formula & space group & system & functional & remark & result \\
\hline
aqueous half-reaction [Cu(NO3)3(H2O)3]⁻ + e⁻ ⇌ [Cu(NO3)3(H2O)]²⁻ + 2 H2O & - & ligand, in any protonation state: nitrate & PBE0-D3(BJ)/SMD//B3LYP-D4 with 12 explicit outer waters & the method's mean absolute error on like measurements is 0.19 V & standard electrode potential relative to the standard hydrogen electrode (SHE) 0.16 V \\
HfN & Fm-3m & in tension along [111], other stresses relaxed & r2SCAN & not checked against measurements; in r2SCAN an instability sets in before the peak & engineering tensile strain at peak stress 42.5 % \\
gas-phase reaction SnCl2 + PH3 → Sn(PH2)Cl + HCl & - & - & CCSD(T)//ωB97X-D3(BJ) & the same calculation in ωB97M-V missed its lab check on activation energies; the saddle lies below the separated products; its basis overbinds saddles with such heavy atoms, so the barrier is probably too low & 298 K activation enthalpy for the singlet channel measured from the separated-reactant asymptote 83.0 kJ mol⁻¹ \\
monoclinic HfO2 & - & Nb_Hf–In_Hf complex, net spin 1 μB at charge -1 and 2 μB at charge -2, in a metastable form at charge -1 & HSE06 & the pair isn't bound at some charges; such values missed their lab check & structural relaxation energy of the q = -1 state from the atomic positions of the q = -2 state 0.91 eV; Huang-Rhys parameter for charge state -1, from the relaxed geometry of charge state -2 16; effective harmonic phonon energy of the q = -1 potential energy curve in the -1/-2 configuration coordinate diagram 51 meV; structural relaxation energy of the q = -2 state from the atomic positions of the q = -1 state 0.88 eV; Huang-Rhys parameter for charge state -2, from the relaxed geometry of charge state -1 16; effective harmonic phonon energy of the q = -2 potential energy curve in the -1/-2 configuration coordinate diagram 48 meV \\
gaseous WO2(OtBu)2⁺ & - & doublet, cation of: bis(tert-butoxo)dioxotungsten & ωB97X-D3(BJ) & - & highest Hirshfeld spin population of any monatomic O ligand on the central W atom 0.88; Hirshfeld spin population on each tert-butoxo ligand 0.00 \\
reaction Mo(CH2CHCH2)Cp(CO)2* + O* → Mo(CH2CCH2)Cp(CO)2* + OH* on Mo(321) precovered with 10.8 O per nm² & - & 1.67 nm² cell & rev-vdW-DF2 & the barrier may be far too high, as the path may not begin at the reactant's lowest pose & C-H separation at the saddle point for the dissociating bond 1.42 Å; H-O bond length in the transition state (forming bond) 1.23 Å; modulus of the imaginary harmonic frequency of the transition structure on a rigid slab 1278 1/cm; net adsorbate charge at the transition state from Bader analysis -2.75 e; ZPE correction to E_a,fwd -0.28 eV \\
c-Si & - & Ga_Si–Au_Si complex, charge -2, atom: Si with 3 Si at 2.32 to 2.36 Å and 1 Au at 2.36 Å, 2.4 Å from the defect & HSE06 ΔSCF on r²SCAN geometries & such values missed their lab check; one k-point can split like atoms by about 0.3 eV; the frozen core may make Si's shifts 10 to 20% too large & Si 2p binding energy shift with respect to the pristine bulk -1.22 eV \\
the reaction cyclo[C(CH3)(SiI3)CHCHCHCH]* → cyclo[C(CH3)(SiI2)CHCHCHCH]* + I* on Si-terminated HfSi(210) (axes b < c < a) & - & - & harmonic transition-state theory on optB88-vdW//rev-vdW-DF2 & the same calculation in rev-vdW-DF2 missed its lab check on barriers; the barrier may be too low, as DFT didn't follow the whole path; it probably has a faster way to split & common logarithm of the rate constant of the back reaction in s⁻¹ per site, at 300 °C and unit coverages -2.1; reactive sticking coefficient at 300 °C (log10) 0.0 \\
reactant complex of the gas-phase ligand exchange Hf(N(CH3)2)4 + SiH2I2 → Hf(N(CH3)2)3I + SiH2IN(CH3)2 & - & singlet & PBE0-D3(BJ)//ωB97X-D3(BJ) & not checked against measurements & 298 K enthalpy referenced to the isolated reactants -48.9 kJ mol⁻¹ \\
solid Zr(C8H13O3)4 (C8H13O3 has SMILES CC([O-])=CC(=O)OC(C)(C)C) & - & molecular crystal, space group I41/a, 2 formula units per primitive cell & rev-vdW-DF2 & this method missed its lab check on differences between like compounds; melting and decomposition are ignored; this method overstates metal-organics' vapor pressures, on average over tenfold; a very soft mode may overstate the entropy and pressure; this functional's sublimation energies depend on the pseudopotentials & log10 vapour pressure (Pa) at 200 °C 0.2; log10 vapour pressure (Pa) at 250 °C 2.2 \\
4H-SiC & P63mc & B on C's site next to Cl on C's site, 4H polytype, charge +1, spin 1/2, on the hexagonal site of C and the quasi-cubic site of C, about Cs symmetry, nucleus: C with 4 Si at 1.83 to 1.91 Å, 1.83 Å from the atom with the most spin, mean of 2 alike & r²SCAN on HSE06 geometries & - & spin-up minus spin-down electron count in the atom's Voronoi cell 0.031 electrons \\
2H-MoSe2 (P63/mmc) with Te on 6.25% of the Se sites (2.0×10²¹ cm⁻³) & - & bulk layered crystal, periodic array of neutral dopants, at the undoped r2SCAN+rVV10 lattice, no spin-orbit coupling & LAK on r²SCAN+rVV10 geometries & the same calculation in HSE06 missed its lab check & computed shift in bandgap energy from the undoped to the doped crystal (host-like band edges) -0.048 eV \\
β-Si3N4 & #176 & O_N–B_Si complex, on the N site with 3 Si neighbours at a mean 1.74 Å, net spin 1 μB at charge -1 and 0 μB at charge -2, in a metastable form at charge -2 & HSE06 & one charge is never the lowest (negative U); the pair isn't bound at some charges & total mass-weighted distortion ΔQ (-1/-2) 2.19 amu^½ Å; largest atomic displacement between the -1 and -2 charge states 0.20 Å \\
adjacent substitutional niobium (on the tungsten site) and chlorine (on the sulfur site) in free-standing monolayer 2H-WS2 & - & - & HSE06 & such values missed their lab check & (0/-) level relative to the valence band maximum 2.51 eV; (0/-) level's depth below the conduction band minimum -0.15 eV; (0/-1) transition level referenced to vacuum -3.61 eV \\
pre-reactive complex in the gas-phase insertion reaction of ReCl5 with SiF2 to give Re(SiClF2)Cl4 & - & triplet & ωB97X-D3(BJ) & - & entropy with respect to the infinitely separated reactants (298 K, 1 bar) -138.4 J/(mol K); Hirshfeld partial charge summed over the first reactant's atoms 0.16 e; net spin population on the first reactant fragment 1.98 \\
gaseous SiMe2(SiH3) & - & name: dimethyl(silyl)silicon & G0W0@ωB97X-D3(BJ)//ωB97X-D3(BJ) & not checked against measurements & E_B of occupied level 7 (numbered from the HOMO, degenerate levels grouped) 14.5 eV; E_B of occupied level 8 (numbered from the HOMO, degenerate levels grouped) 15.0 eV; E_B of occupied level 9 (numbered from the HOMO, degenerate levels grouped) 15.5 eV; E_B of occupied level 10 (numbered from the HOMO, degenerate levels grouped) 17.9 eV; E_B of occupied level 11 (numbered from the HOMO, degenerate levels grouped) 22.3 eV; E_B of occupied level 12 (numbered from the HOMO, degenerate levels grouped) 22.9 eV \\
α-cristobalite SiO2(101) at a hydroxyl coverage of 4.9 nm⁻² (one OH per silanol Si) & - & reaction Ga-O-H* + ZnEt2 → Ga-O-ZnEt* + C2H6 (next cycle's ligand exchange; following O-H* + GaMe3 → O-GaMe2* + CH4 and then O-GaMe2* + H2O → O-GaMe(OH)* + CH4 and then O-GaMe(OH)* + H2O → O-Ga(OH)2* + CH4; the grafted Ga is bonded to one O and one OH of the surface), 1.63 nm² cell & r²SCAN+rVV10 & the starting surface has a lower form & highest occupied orbital energy E_HOMO of the unreacted slab (vacuum level at zero) -7.76 eV; pre-reaction slab LUMO (vs. vacuum) -1.70 eV; transition-state shift in the cell's outward dipole with respect to the surface before the reaction step 0.03 e Å \\
hydroxylated rutile SnO2(110), with 4.7 terminal OH and 4.7 bridging OH per nm² & - & ordered monolayer of the silanetriol C12H28O3Si (O-H* + R-Si(OH)3 → O-Si(OH)2R* + H2O, R = dodecyl) & r²SCAN+rVV10 on rev-vdW-DF2 geometries & this kind of calculation missed its lab check; sensitive to the slab's thickness; the silanes aren't cross-linked; at one density or more, includes a rearrangement of the surface & grafting density σ with the lower energy per molecule (tested at 3.11 and 4.66) 3.11 molecules/nm² \\
the aqueous equilibrium [Mn(C3H2O4)(H2O)4] + C3H2O4²⁻ ⇌ [Mn(C3H2O4)2(H2O)2]²⁻ + 2 H2O & - & ligand, in any protonation state: malonate & PBE0-D3(BJ)/SMD//B3LYP-D4 with 12 explicit outer waters & the same calculation in ωB97M-V/SMD missed its lab check; the method's mean absolute error on like measurements is 3.3 log units & common logarithm of the equilibrium binding constant at 25 °C 2.0 \\
conversion of adsorbed CH2C(O)CHCHCHCH and adsorbed oxygen into adsorbed CH2C(O)CHCHCHC and adsorbed OH on Pt(111) & - & - & optB88-vdW//rev-vdW-DF2 & the same calculation in rev-vdW-DF2 missed its lab check & barrier height from the separately adsorbed reactants 1.53 eV \\
C & Fd-3m & Pd on C's site, charge -2, spin 1, about C3v symmetry, nucleus: C with 4 C at 1.49 to 1.57 Å, 2.56 Å from the atom with the most spin, mean of 6 alike & r²SCAN on HSE06 geometries & in a test radical the isotropic part was over 25% off the all-electron value & carbon-13 contact hyperfine coupling -6.59 MHz; b(¹³C) (where A∥ = a + 2b) -0.42 MHz \\
wurtzite AlN & P63mc & B on Al's site next to Be on Al's site, charge 0, C1 symmetry, local vibrational mode: the only one, in a phonon gap & r2SCAN & - & kinetic energy distribution (KED) fraction for the B atom in the defect 0.16; fraction of the mode's kinetic energy on one N atom 1.66 Å from the defect B atom 0.15; fraction of the mode's kinetic energy on one N atom 1.65 Å from the defect B atom 0.08; fraction of the mode's kinetic energy on one N atom 1.60 Å from the defect B atom 0.04; fraction of the mode's kinetic energy on one N atom 1.68 Å from the defect B atom 0.03; fraction of the mode's kinetic energy on one N atom 1.70 Å from the defect Be atom 0.02 \\
anatase TiO2 & I41/amd & Zn on Ti's site, net spin 1 μB at charge -1 and 0 μB at charge -2 & DD-r²SCAN + one-dimensional multiphonon theory with HSE06 coupling & one charge is never the lowest (negative U); other routes probably dominate; such values missed their lab check badly, and real capture can be far faster & electron trapping cross-section at 300 K, direct multiphonon mechanism, trap charge -1 before capture 1e-21 cm² \\
AuAl2 & #225 & vacancy-assisted Si migration, on Al's site, paired with a vacancy of Al & RPBE on r²SCAN geometries & the same calculation in r2SCAN missed its lab check & activation energy of diffusion at a fixed vacancy concentration 0.82 eV \\